CH3CH2CHCH2_ads on iridium (100)
functional: detailed balance with unit sticking on r2SCAN+rVV10//rev-vdW-DF2
remark: the same calculation in rev-vdW-DF2 missed its lab check on binding energies
lg(k_des/s⁻¹) at T = 200 °C: -4.0
lg(k_des/s⁻¹) at T = 300 °C: -0.3
lg(k_des/s⁻¹) at T = 400 °C: 2.4

restructured, hydroxylated tetragonal-phase SrTiO3(001) slab, SrO-terminated, with OH bridging pairs of Sr and lattice OH, 6.6 OH per square nanometre swapped for Br, 1.21 nm² cell
functional: r2SCAN+rVV10
remark: a rebuilt layer, which a real surface needn't reach
highest occupied energy level in the top half of the slab with respect to vacuum: -6.89 eV
lowest empty level of the top half of the slab, measured from vacuum: -5.01 eV